Computed values

[DFT (PBE)] corundum-type Ti2O3 (space group R-3c), (0001) surface, 7.0 Å film: mean distance to the nearest neighbour = 1.928 Å, distance between the film's outermost nuclei = 5.646 Å, shortest distance between two atoms = 1.833 Å
[PW91] GaAl3O6 (space group R3), Si substituting for Ga, 1 in 4 (remark: doubtful: it includes the strain energy of another functional's geometry): substitution energy = 1.49 eV
[DFT (PBE)] Ti4Fe3Co (space group Im-3m): net moment = 0.11 μB/atom
[PET-MAD-S 1.6 (machine-learned potential)] calcium magnesium nitride (space group P-3m1, No. 164): volume = 13.1 Å³/atom
[RPBE] Nb2VN3(100) slab (space group Pmn21, No. 31), 5.8-Å-thick slab (remark: doubtful: it includes the strain energy of another functional's geometry): surface energy = 2.54 J/m2
[mBJ] Cd3SeS2 (space group Imm2, No. 44): calculated widest gap near the Fermi level = 2.266 eV, calculated gap between filled and empty levels = 2.266 eV
[RPBE] TaNbTiN3 (space group P3, No. 143), neutral vacancy on the Ta sublattice, simulation box of 36 atoms: density of states within about 0.4 eV of the Fermi level = 0.313 states/eV per atom
[DFT (PBE)] B2 IrAl, substitutional Fe impurity at the Al site, 1 of 16 replaced (remark: doubtful: it includes the strain energy of another functional's geometry): substitution energy = 1.76 eV
[DFT (PBE)] GeSi2N4 (space group P21/m), (010) surface, 4.4 Å film: electron affinity = 5.16 eV
[PET-OMat-S (machine-learned potential)] B33 ZrNi(010) slab (space group Cmcm, No. 63), 20.0-Å-thick slab: surface energy = 1.29 J/m2
[DFT-LDA] IrSn2 (space group Fm-3m), (111) surface, 11.0 Å film (remark: doubtful: it includes the strain energy of another functional's geometry): surface energy = 0.98 J/m2
[DFT (PBE)] thallium antimony ditelluride(11-20) slab (space group R-3m, No. 166), 6.7-Å-thick slab: surface energy = 0.37 J/m2
[DFT (PBEsol)] GeSi5N8 (space group R-3m): lattice constant a = 5.528 Å, lattice constant c = 13.61 Å
[DFT (r2SCAN)] TaW, film, in (100) orientation,, approximately 11 Å thick, with Mo on the outermost Ta sites: work function = 3.97 eV
[DFT (PBEsol)] Al5SbP2As2 (space group P1, No. 1): hole mass (harmonic mean over directions) = 0.411 m_e, energy of mixing from Al5P3As2 and Al5Sb3As2 in the Imm2 structure = 13.24 meV/atom
[DFT (r2SCAN)] Ge3SiO8 (space group P2, No. 3): calculated widest gap near the Fermi level = 3.417 eV, calculated gap between filled and empty levels = 3.417 eV
[r2SCAN+D3(BJ)-ATM] Al3P2As (space group P3m1, No. 156), substitutional Ge impurity at the As site, 1 of 4 replaced (remark: doubtful: it includes the strain energy of another functional's geometry): substitution energy = 2.13 eV
[rSCAN] Pb2Sn2SO3, two-dimensional crystal: calculated band gap = 2.19 eV
[HSEsol] MoSeTe (space group P63mc): calculated band gap = 1.09 eV
[DFT (PBE)] W2MoSi6 (space group C222), (001) surface, 6.6 Å film: work function = 4.25 eV
[DFT (r2SCAN)] WMnCo2P2 (space group Pmn21, No. 31): net moment = 0.75 μB/atom
[DFT (PBEsol)] Pb2SnI6 (space group P-3m1, No. 164), neutral Cu interstitial, 36-site supercell, all Δμ = 0 relative to the elemental phases (remark: doubtful: it includes the strain energy of another functional's geometry): defect formation energy = 1.82 eV
[PET-MAD-S 1.6 (machine-learned potential)] In2AlP2As (space group P3m1): volume = 24.8 Å³/atom
[DFT-LDA] Ag2Sb2Te3Se (space group I4/mmm, No. 139) (remark: doubtful: it includes the strain energy of another functional's geometry): energy of mixing from AgSbTe2 and AgSbSe2 in the P4/mmm structure = 5.557 meV/atom